Simulation summary

FeMn3Zn4 in P4/mmm, No. 123 (biaxially strained by +2% in the (001) plane) was studied in DFT-PBEsol, where its density of states within about 0.2 eV of the Fermi level equals 0.615 states/eV per atom, its spin polarisation near the Fermi level equals -40.57 %, its largest spin moment on one atom equals 2.762 μB, its energy relative to the unstrained cell equals 3.057 meV/atom and its mean in-plane stress, positive in tension equals 1.948 GPa.
Within SCAN, TiPtSiGe in Pmn21, No. 31 (uniaxially strained by +1% along [100]) (remark: doubtful: the average over energy may be far from the value at the Fermi level itself, and can even change the other way) is found to have a density of states within about 0.2 eV of the Fermi level of 0.340 states/eV per atom.
Within DFT-PBEsol, HfZrSiGe in Pm, No. 6 (biaxially strained by +1% in the (001) plane) is found to have a density of states within about 0.2 eV of the Fermi level of 0.294 states/eV per atom, an energy relative to the unstrained cell of 2.501 meV/atom and a mean in-plane stress, positive in tension of 2.491 GPa.
Within DFT-PBE, CoPd in C2/m (+1% biaxial strain in the (100) plane, other dimensions held) is found to have a density of states within about 0.2 eV of the Fermi level of 1.219 states/eV per atom, a mean Fermi velocity of 2.591 10⁵ m/s, a spin polarisation near the Fermi level of -78.31 %, a largest spin moment on one atom of 1.988 μB, an energy relative to the unstrained cell of 3.546 meV/atom and a mean in-plane stress, positive in tension of 3.966 GPa. Experiment gives unstrained CoPd (phase not stated) an ordered moment of 2 μB (for Co, neutron diffraction).